Simulation summary

Si3N4(0001) (β phase, NH2: 6.0 nm⁻², NH: 6.0 nm⁻²), surface N atom (bonded to 2 Si, and to Al of the adsorbate; 1.5 Å below the adsorbate-free surface's top heavy atom) beside the adsorbed product of the step N-H* + AlCl3 → N-AlCl2* + HCl, adsorbate coverage of 0.67 per nm²; PBEsol ΔSCF on r2SCAN+rVV10 geometries (remark: its lab check passed, but had no case like this; the product may have lower forms); N 1s XPS binding energy referred to the vacuum level of the surface before adsorption and calibrated to a single measured peak: 400.21 eV; ΔBE(N 1s) vs. the substrate peak: -0.34 eV
amorphous SiO2 with a surface OH density of 4.1 nm⁻², N atom (in C11H24HfN3; bonded to 2 C and Hf; one of 2 alike) of reacted HfCp(NMe2)3 (turned into C11H24HfN3 (with H from the slab, on O)), adsorbate coverage of 0.69 per nm²; r2SCAN ΔSCF on r2SCAN+rVV10 geometries (remark: its lab check passed, but had no case like this; one small patch, and a learned potential made the glass; the surface is metastable, as it has a lower form; other products may be lower); N 1s XPS binding energy referred to the vacuum level of the surface before adsorption and calibrated to a single measured peak: 402.80 eV
1 ML H(fcc)/Ru(0001), N atom (bonded to H, 2 C and Hf) of intact adsorbed Hf(NMe2)4, adsorbate coverage of 0.99 per nm²; r2SCAN ΔSCF on r2SCAN+rVV10 geometries (remark: its lab check passed, but had no case like this; partly dissociated, with a bond stretched by over 18%; a bond of the surface opens); N 1s core-electron binding energy (CEBE) from EF on a scale anchored to one measured line: 399.27 eV
H-terminated Si(100)-(2×1) (one H per dimer atom), N atom (in C6H19AlN3; bonded to 2 C and Al; one of 2 alike) of reacted Al(NMe2)3 (turned into C6H19AlN3 (with H from the slab, on Si)), adsorbate coverage of 0.85 per nm²; PBEsol ΔSCF on r2SCAN+rVV10 geometries (remark: its lab check passed, but had no case like this; other products may be lower); N 1s XPS binding energy referred to the vacuum level of the surface before adsorption and calibrated to a single measured peak: 402.48 eV
gaseous N,N'-dimethyl-2,4-pentanediimine (enamine) (Hnacnac), N atom (bonded to H and 2 C; donating an H bond to N), isolated molecule; PBEsol ΔSCF on r2SCAN+rVV10 geometries; nitrogen 1s ionisation energy referred to the vacuum level and calibrated against one measured line: 404.46 eV; N 1s CLS relative to N coordinated to 3 H in an isolated NH3 molecule: -1.06 eV
clean (10-10) surface of AlN, surface N atom (bonded to H and 3 Al; level with the adsorbate-free surface's top heavy atom) beside reacted EtSH (split into C2H5S (on Al) and H (on N)), adsorbate coverage of 1.08 per nm²; r2SCAN ΔSCF on r2SCAN+rVV10 geometries (remark: its lab check passed, but had no case like this; other products may be lower); N 1s XPS binding energy referred to the vacuum level of the surface before adsorption and calibrated to a single measured peak: 402.36 eV; ΔBE(N 1s) vs. the substrate peak: 1.26 eV; N 1s XPS shift due to initial-state effects, measured from the substrate's own peak: 0.61 eV; final-state component of the N 1s CLS (referenced to the substrate line): 0.65 eV
amorphous ZrO2 film with TiN(001) top and bottom electrodes, N atom (bonded to 5 Ti at 2.13 to 2.21 Å and 1 Zr at 2.25 Å; in the electrode's outer plane) in a stack; PBEsol ΔSCF on r2SCAN geometries (remark: atoms' shifts narrowly missed their lab check; one small model of the interface; the stack has a lower, rebuilt form); BE(N 1s) from the Fermi level after calibration against a single measured line: 397.35 eV; N 1s binding energy shift relative to the average peak position in the electrode interior: -0.04 eV; N 1s core-level shift in the initial-state approximation, referenced to the mean line inside the electrode: -0.03 eV; final-state contribution to the N 1s core-level shift relative to the mean line inside the electrode: -0.01 eV
bare NiSi(010), in the setting Pnma, whose b is the shortest axis, N atom (in N2; bonded to N) of reacted N2O (split into N2 (on Ni) and O (on Si)), coverage 0.89 per nm²; RPBE ΔSCF on r2SCAN+rVV10 geometries (remark: its lab check passed, but had no case like this; the thin slab distorts; the surface is metastable, as it has a lower form; other products may be lower); N 1s core-electron binding energy (CEBE) from EF on a scale anchored to one measured line: 399.14 eV
clean (100) surface of TiN, surface N atom (bonded to 5 Ti, and to Zr of the adsorbate; 0.1 Å above the adsorbate-free surface's top heavy atom) beside intact adsorbed Zr(NMe2)4, adsorbate coverage of 0.86 per nm²; RPBE ΔSCF on r2SCAN+rVV10 geometries (remark: its lab check passed, but had no case like this); N 1s core-electron binding energy (CEBE) from EF on a scale anchored to one measured line: 397.18 eV; ΔBE(N 1s) vs. the substrate peak: -0.04 eV
p(2×2)-O/Ir(111) (0.25 ML, fcc hollow), N atom (bonded to 2 C and Si; one of 2 alike) of intact adsorbed SiMe2(NMe2)2, adsorbate coverage of 0.98 per nm²; r2SCAN ΔSCF on r2SCAN+rVV10 geometries (remark: its lab check passed, but had no case like this); N 1s core-electron binding energy (CEBE) from EF on a scale anchored to one measured line: 398.22 eV
bare monoclinic ZrO2(-111), N atom (in C2H6N; bonded to 2 C, and to Zr of the surface) of reacted Zr(NMe2)4 (split into C6H18N3Zr (on O and Zr) and C2H6N (on Zr)), coverage 0.75 per nm²; HSE06 ΔSCF on r2SCAN+rVV10 geometries (remark: its lab check passed, but had no case like this; other products may be lower); N 1s XPS binding energy referred to the vacuum level of the surface before adsorption and calibrated to a single measured peak: 402.18 eV
amorphous Al2O3 with a surface OH density of 7.2 nm⁻², N atom (bonded to 2 C and Si; one of 2 alike) of intact adsorbed SiH(NMe2)3, adsorbate coverage of 0.90 per nm²; r2SCAN ΔSCF on r2SCAN+rVV10 geometries (remark: its lab check passed, but had no case like this; one small patch, and a learned potential made the glass; the surface is metastable, as it has a lower form); N 1s XPS binding energy referred to the vacuum level of the surface before adsorption and calibrated to a single measured peak: 404.42 eV
TaN(100) (cubic, clean, distorted), N atom (bonded to 2 Ta of the surface) of reacted NF3 (split into N (on Ta) and 3 × F (on Ta)), adsorbate coverage of 0.65 per nm²; PBEsol ΔSCF on r2SCAN+rVV10 geometries (remark: its lab check passed, but had no case like this; the thin slab distorts; the surface is metastable, as it has a lower form; the slab is probably too thin, so it may be 0.4 eV off; other products may be lower); N 1s core-electron binding energy (CEBE) from EF on a scale anchored to one measured line: 396.59 eV; ΔBE(N 1s) vs. the substrate peak: -2.05 eV
bare RuAl(110), N atom (bonded to 2 Ru and Al of the surface) of adsorbed atomic N, coverage 1.00 per nm²; r2SCAN ΔSCF on r2SCAN+rVV10 geometries (remark: its lab check passed, but had no case like this); N 1s core-electron binding energy (CEBE) from EF on a scale anchored to one measured line: 396.89 eV
amorphous HfO2 with a surface OH density of 6.7 nm⁻², N atom (bonded to 2 C) of intact adsorbed 1,2,4-triazole, adsorbate coverage of 0.84 per nm²; HSE06 ΔSCF on r2SCAN+rVV10 geometries (remark: its lab check passed, but had no case like this; one small patch, and a learned potential made the glass); N 1s XPS binding energy referred to the vacuum level of the surface before adsorption and calibrated to a single measured peak: 404.27 eV
adsorbate-free Cu(111), N atom (bonded to 2 C and Si, and to Cu of the surface; one of 2 alike) of intact adsorbed SiMe2(NMe2)2, adsorbate coverage of 1.14 per nm²; r2SCAN ΔSCF on r2SCAN+rVV10 geometries (remark: its lab check passed, but had no case like this; the hole is probably overscreened in this small cell); N 1s core-electron binding energy (CEBE) from EF on a scale anchored to one measured line: 399.41 eV
amorphous InGaZnO4 with 6.9 OH per nm², N atom (in C6H17N2OZr; bonded to 2 C and Zr) of the adsorbed product of the step O-Zr(NEtMe)3* + H2O → O-Zr(NEtMe)2(OH)* + HNEtMe (earlier: Zr(NEtMe)4 binds at O-H and loses NEtMe as HNEtMe), coverage 0.86 per nm²; PBEsol ΔSCF on r2SCAN+rVV10 geometries (remark: its lab check passed, but had no case like this; one small patch, and a learned potential made the glass; the surface is metastable, as it has a lower form; the product may have lower forms); N 1s XPS binding energy referred to the vacuum level of the surface before adsorption and calibrated to a single measured peak: 402.73 eV